With r²SCAN+rVV10 with HSE06 band edges, we obtain for an AuSn4 (110)/Zr3GeO8 (101) stack (remark: this method failed a lab check: a barrier's change between two metals on one substrate) an electron barrier of 1.80 eV and a hole barrier of 3.92 eV.
Calculations on OsO2 on top of AlN (0001) with r2SCAN yield an interface energy of -4.02 J/m².
Calculations on Ta3N5 (110) on MgGeP2 (100) with r²SCAN+rVV10 with HSE06 band edges yield a valence offset (film less substrate) of -1.35 eV and a conduction offset (film less substrate) of -1.20 eV.
Calculations on tellurium occupying the nitrogen site at the boundary between the AlN layer and the underlying GaN(0001) (2.85×10¹⁴ atoms/cm²) with r2SCAN yield a segregation energy (from the interior of GaN) of 0.02 eV, a segregation energy (from the interior of AlN) of -1.33 eV and a partition energy (inside AlN less inside GaN) of 1.35 eV.
With r²SCAN+rVV10 with HSE06 band edges, we obtain for Pm-3m Pd3Sn(100) on I-4 Cu2ZnSnSe4(100) (remark: this method failed a lab check: a barrier's change between two metals on one substrate) an electron barrier of 0.31 eV and a hole barrier of 0.45 eV.
Calculations on Ni (111) on top of CaO (110) (rock salt structure) with r²SCAN+rVV10 yield a spacing of 2.28 Å.
With r²SCAN+rVV10 with HSE06 band edges, we obtain for Ir (001) on top of GeO2 (101) (rutile structure) an electron barrier of 1.11 eV.
With r²SCAN+rVV10, we obtain for Ba3As14 (010) on CdCN2 (01-12) a work of separation of 0.44 J/m², a shortest distance across of 2.63 Å and an interface dipole of 0.60 eV.
Calculations on TbHg (111) on BaTe3 (100) with r²SCAN+rVV10 yield a shortest distance across of 2.92 Å and an interface dipole of -1.52 eV.
With HSE06, we obtain for InSb (110) on InGaSb2 (112) [zincblende (110)], lattice match 2 (remark: not checked against measurements) a valence offset (film less substrate) of -0.07 eV and a conduction offset (film less substrate) of -0.10 eV.
With r²SCAN+rVV10 with HSE06 band edges, we obtain for P63/mmc MoS2(0001) on P-1 Nb2Se9(010) a valence offset (film less substrate) of 0.23 eV and a conduction offset (film less substrate) of 0.18 eV.
Calculations on the Sr0.5Pb0.5Ti0.75Ge0.25O3/YGaxIn1−xO3 (x = 0.5) heterojunction on KTaO3(001) with a dielectric-dependent hybrid+SOC (remark: this method failed a lab check: barrier for electrons) yield an electron barrier from the first layer into the second of 1.569 eV.